[rev-vdW-DF2] (100)-oriented Ca4Pd2N surface (space group I4/mmm), t_film = 9.3 Å (remark: doubtful: it includes the strain energy of another functional's geometry): surface energy = 0.73 J/m2